Simulation summary

According to vdW-DF3-opt2, a phosphorus dopant on a nitrogen site (P_N) (site 1 of 4) in tetragonal HfNbCN (space group P4mm) (doped with 25% phosphorus) has a mean density of states in a window of roughly ±0.4 eV centred on EF of 0.346 states/eV per atom.
At the HSE12s level, an aluminum dopant on a zinc site (Al_Zn) (site 1 of 3) in tetragonal RhPd4Zn5 (space group P4/mmm) (1-in-20 replacement) shows a mean density of states in a window of roughly ±0.4 eV centred on EF of 0.213 states/eV per atom.